compound, symmetry, theory, Re(ε) at 633 nm, Im(ε) at 633 nm
CrVTi, #74, r2SCAN, -3.0, 42
Ir4RhY2B4, #69, r2SCAN, 6.4, 20
ZnAu4Ca5, #123, r2SCAN, -5.8, 3.6
SrCuAu2, R-3m, r2SCAN, -9.3, 9.0
Sr2Pd3CuSi2, P3m1, r2SCAN, -6.6, 8.0
AuCuSbTe, #166, r2SCAN, -12, 12
In2Ba3Ge2, #71, r2SCAN, 8.6, 15
InCu2Pd9, #123, r2SCAN, -13, 18
LaRh5Sb2, Immm, r2SCAN, -4.4, 26
ScZrNiIr, F-43m, r2SCAN, -1.2, 11
Co4Zr3Mg, #166, r2SCAN, 8.9, 21
OsNiLa, #74, r2SCAN, 0.22, 26
Ag8Mg2Sc, #12, r2SCAN, -15, 18
ZnAu4La2Ge3, #115, r2SCAN, 1.2, 20
BiPtSr, #109, r2SCAN+rVV10, -3.0, 13
Ni2EuAs2, #139, r2SCAN, -3.4, 13